| crystal | symmetry | system | method | remark | result |
|---|---|---|---|---|---|
| Ag1 H6 Rb2 Rh1 | P-3m1, no. 164 | (0001) in-plane biaxial strain of -1.5% | HSE12s | - | calculated lowest direct bandgap 3.456 eV |
| Cu1 La1 Rh1 Y1 | Amm2, no. 38 | - | r²SCAN | - | calculated density 7.226 g cm⁻³; mean distance to the closest neighbouring atom 2.779 Å; a 4.594 Å; b-axis length 3.847 Å; cell length c 10.25 Å; average Cu-site bond length (9 nearest neighbors) 2.971 Å |
| Al1 Cs1 S1 Se1 | Ama2, no. 40 | uniaxial [001] strain of +0.5% | PBEsol | - | minimum optical phonon frequency ω_min at the Γ point (imaginary modes negative) 28.19 1/cm; mean high-frequency relative permittivity 3.533; isotropically averaged refractive index n(λ → ∞) 1.880 |
| MgCdGe2P3As | P1 | +4.5% uniaxial strain along [010] | TASK | - | calculated band gap Eg 1.85 eV |
| ordered Cd0.4Zn0.6Te | I-4m2, no. 119 | - | HSE06 | - | V/N 31.4 Å³/atom |
| Br2 I2 Pt1 | P2/m, no. 10 | - | rVV10 | - | average distance from the I site to its first coordination shell 2.754 Å |
| N2 Sc1 Y1 | Pmmn, no. 59 | - | PET-OMat-S (machine-learned potential) | - | Voigt–Reuss–Hill shear modulus 127.6 GPa; isotropic Young's modulus in the Voigt–Reuss–Hill (VRH) scheme 306.4 GPa; VRH Poisson's ratio 0.201; polycrystalline longitudinal sound velocity 8.167 km/s; polycrystalline shear wave velocity 4.997 km/s; Debye temperature from elastic constants 695.8 K |
| In4GeBi2S | I-42m | - | PBEsol | - | minimum optical phonon frequency ω_min at the Γ point (imaginary modes negative) 27.79 1/cm |
| Cl1 H2 Hg1 N1 | Pmma, no. 51 | uniaxial [010] strain of -0.5% | r2SCAN+D3(BJ) | - | minimum optical phonon frequency ω_min at the Γ point (imaginary modes negative) 45.47 1/cm |
| O3 V1 | R-3m, no. 166 | - | r²SCAN | - | calculated density 3.323 g cm⁻³; a 5.188 Å; cell length c 6.363 Å |
| Zr2InC MAX phase | - | - | PBEsol | - | ρab (phonon-limited, 300 K) 10.66 uOhm cm; phonon-limited electrical resistivity ρc at 300 K 55.08 uOhm cm; electron-phonon coupling parameter 0.167; electron mean free path at 300 K 14.64 nm |
| ordered Si1.5Sn0.5O3 | R-3m, no. 166 | - | PBEsol | - | V/N 11.5 Å³/atom |
| wurtzite-kesterite Ag2ZnSiS4 | - | uniaxial [001] strain of -1% | r²SCAN | without LO-TO splitting | highest phonon wavenumber at q = 0 (without LO–TO splitting) 519 1/cm |
| Ba1 O6 Sr5 | C2/m, no. 12 | - | HLE17 | doubtful | hole eff. mass (directional harmonic avg.) 1.397 m_0 |
| Co8 Pd1 | I4/mmm, no. 139 | (001) in-plane biaxial strain of +1% | SevenNet-0 (machine-learned potential) | - | total energy per atom referenced to zero strain 1.177 meV/atom; average in-plane stress (tensile positive) 1.613 GPa |
| Ga5 In1 Sb7 Tl1 | R3m, no. 160 | - | rev-vdW-DF2 | - | calculated band gap Eg 0.00 eV |
| Zn1 Zr3 | I4/mmm, no. 139 | - | vdW-DF3-opt2 | - | average DOS within approximately ±0.2 eV of the Fermi level 0.713 states/eV per atom; mean carrier speed at the Fermi energy 3.285 10⁵ m/s |
| Co3 Ru1 Y2 | R-3m, no. 166 | using the Sc2RuCo3 cell parameters | PBEsol+SOC | - | average DOS within approximately ±0.2 eV of the Fermi level 1.147 states/eV per atom; max. atomic spin moment ms 0.493 μB; highest atom-resolved orbital moment mL in absolute value 0.038 μB |
| chalcopyrite CuGaTe2 | - | uniaxial [100] strain of +3% | r²SCAN | - | V/N 27.6 Å³/atom |
| Pt6Ge2Si | P-62m | - | PBEsol | - | minimum optical phonon frequency ω_min at the Γ point (imaginary modes negative) 51.91 1/cm |
| Al1 Sc1 Zn2 | P4/mmm, no. 123 | using the ScZn2Ga cell parameters | optB86b-vdW | - | average DOS within approximately ±0.2 eV of the Fermi level 0.638 states/eV per atom; mean carrier speed at the Fermi energy 5.240 10⁵ m/s |
| Se1 Sn1 Zn1 | P3m1, no. 156 | using the HgSnSe cell parameters | PBEsol | without LO-TO splitting | highest phonon wavenumber at q = 0 (without LO–TO splitting) 113 1/cm |
| B2 Ca1 Hf1 O6 | R-3c, no. 167 | - | r²SCAN | - | minimum optical phonon frequency ω_min at the Γ point (imaginary modes negative) 48.80 1/cm; mean high-frequency relative permittivity 3.179; isotropically averaged refractive index n(λ → ∞) 1.783; birefringence Δn (ne − no) -0.120 |
| Ir1 Ti1 | Cmcm, no. 63 | using the VIr cell parameters | AM05 | - | average DOS within approximately ±0.2 eV of the Fermi level 0.835 states/eV per atom |
| ordered Cr4Al0.5In0.5 | P-1, no. 2 | - | HSE06 | not the ground state; doubtful | calculated band gap Eg 0.00 eV |
| delafossite CuAlO2 | R-3m | -3% biaxial strain in the (11-20) plane, other dimensions held | PET-MAD-S 1.6 (machine-learned potential) | - | total energy per atom referenced to zero strain 31.57 meV/atom; average in-plane stress (tensile positive) -18.42 GPa |
| Co1 Ir1 Nb1 Ru1 | Pmmm, no. 47 | 4.5 GPa | HISS | - | average DOS within approximately ±0.2 eV of the Fermi level 0.401 states/eV per atom; mean carrier speed at the Fermi energy 6.675 10⁵ m/s |
| Al2 Ga4 P1 Sb5 | P3m1, no. 156 | - | SevenNet-0 (machine-learned potential) | - | V/N 28.6 Å³/atom |
| Se4 Sn1 Zn2 | I-42m, no. 121 | - | PBEsol | - | C33 57.88 GPa; C44 29.85 GPa; VRH Poisson's ratio 0.251; polycrystalline longitudinal sound velocity 3.447 km/s; polycrystalline shear wave velocity 1.986 km/s; Debye temperature from elastic constants 224.9 K |
| C4 Mo3 Ti4 V1 | R3m, no. 160 | - | r²SCAN | - | calculated density 6.407 g cm⁻³; mean distance to the closest neighbouring atom 2.073 Å; a 5.909 Å; cell length c 14.87 Å; average V-site bond length (3 nearest neighbors) 2.018 Å |
| Al1 Mn1 Os1 | P4/nmm, no. 129 | uniaxial [100] strain of -1% | PET-OMat-S (machine-learned potential) | - | minimum optical phonon frequency ω_min at the Γ point (imaginary modes negative) 109.0 1/cm |
| Al3 Ca3 In2 Zn1 | P-62m, no. 189 | - | LDA | - | average DOS within approximately ±0.2 eV of the Fermi level 0.422 states/eV per atom |